Calculated properties

When Sc₆TeSe₁₂ (space group R3̄, #148) is calculated with DFT (PBEsol) (remark: without LO-TO splitting), the highest Γ-point phonon frequency is 246 cm⁻¹.
When ZrIrZnIn (space group F4̄3m, #216) (+2% axial strain in the [110] direction) is calculated with DFT (PBEsol) (remark: without LO-TO splitting), the highest Γ-point phonon frequency is 201 cm⁻¹.